First-principles data

## ScVN2 in R-3m
DFT-r2SCAN results
net magnetic moment μ: 0.00 μB/atom

## LuRhAs in P-62m
DFT-r2SCAN results
ΔH_f: -1.20 eV atom⁻¹

## Sr3MgTa2O9 in P-3m1
DFT-HSE06 results
calculated E_g^dir: 5.12 eV

## RbAlTiO4 in Imm2
DFT-HSE06 results
calculated electronic band gap: 5.42 eV

## SrFe2S4 in I422
r2SCAN linear response, mean field results
Néel temperature in the mean-field approximation (linear response): 1851 K

## Li5FeN3 in Cc
DFT-r2SCAN results
net magnetic moment μ: 0.00 μB/atom

## ScNbO4 in Pnc2
r2SCAN+U results
net magnetic moment μ: 0.00 μB/atom

## Sc3Cr2O3Cl9 in P-3
r2SCAN+rVV10 results
ΔH_f: -2.52 eV atom⁻¹

## YNiSi in P-6m2
DFT-r2SCAN results
ΔH_f: -0.81 eV atom⁻¹

## HgFeF6 in P-1
DFT-r2SCAN results
max. atomic moment: 3.11 μ_B
magnetic polarization J: 0.00 T
energy of the lowest non-ferromagnetic order relative to the ferromagnetic state: -4 meV per magnetic atom

## Gd2PtAs2 in P63/mmc
DFT-r2SCAN results
ρ: 9.64 g/cc
signed distance to the hull of all other phases (positive above): 8 meV atom⁻¹
cohesive energy: 5.40 eV atom⁻¹
Fermi-level density of states: 0.24 per eV per atom

## KBiO2 in P3121
DFT-r2SCAN results
ρ: 6.56 g/cc
signed distance to the hull of all other phases (positive above): 120 meV atom⁻¹
cohesive energy: 3.58 eV atom⁻¹